ordered K0.2Na0.8I (#71), (100) slab, t_film = 9.2 Å; HSE12; calculated Eg (direct): 4.512 eV
TiNi2ZnAl4 (#139), point defect Ta_Ti, sublattice concentration 1/4; DFT (LDA) (remark: doubtful: it includes the strain energy of another functional's geometry); ΔE_sub: 0.34 eV